DFT results

Compound & Symmetry & Case & Theory & Remark & Work function [eV] \\
\hline
NbSeTe & P-3m1 & sheet, 5 layers & PBE+D3(BJ) & doubtful & 5.32 \\